First-principles data

crystal  space group  system  method  formation energy with Fermi level in mid gap [eV]
ordered ZnSe$_{0.875}$S$_{0.125}$  F-43m, No. 216  sulfur monovacancy (VS), growth conditions giving the lowest defect formation energy  r2SCAN with HSE06 band edges  1.76
GaAl4Sb5  Imm2  interstitial Sb, in the growth that favours it most  r2SCAN+rVV10 with HSE06 band edges  3.28
Cu$_2$ZnIn$_2$S$_5$  Cm, No. 8  fluorine-on-sulfur substitution (FS), 2a position (0.5, 0, 0.77), optimal growth conditions for forming this defect  r2SCAN with HSE06 band edges  0.89
SrWON$_2$  P1, No. 1  antisite oxygen on the nitrogen sublattice (ON), Wyckoff position 1a at (0.51, 1.01, 0.51), chemical potentials set by the host's decomposition phases  r2SCAN with HSE06 band edges  -0.33